Simulation summary

Task: estimate the LDA (VWN) result for Zr₆Ta₃IrRh₂ (#65) (remark: doubtful: it includes the strain energy of another functional's geometry).
Answer: E_mix (ref. Zr₂TaRh and Zr₂TaIr, both P4/mmm) -4.158 meV per atom